DFT results

According to r2SCAN+rVV10, a Si dangling bond (backed by two Si and one Ge, a centre of the Pb family) near the interface of SiO2 on Si0.5Ge0.5(001) strained to Si (0.9 Å into the Si0.5Ge0.5 from interface 1, total charge 0, reaction: Si-H + HF → Si-F + H2) (remark: one path at one site in one model; the products have a lower arrangement; not checked against measurements) has a final-state energy relative to the isolated neutral passivated site and gas-phase HF of -0.96 eV.